{"compound": "B3 aluminum phosphide", "system": "nickel interstitial defect, uncharged", "method": "PBEsol", "Ni–P distance to the 4 nearest P neighbors [angstrom]": 2.38, "spring constant along the Ni–P axis for each of the 4 nearest P atoms [eV/Å²]": 2.0, "Ni–Al distance to the 6 nearest Al neighbors [angstrom]": 2.74, "spring constant along the Ni–Al axis for each of the 6 nearest Al atoms [eV/Å²]": 0.3}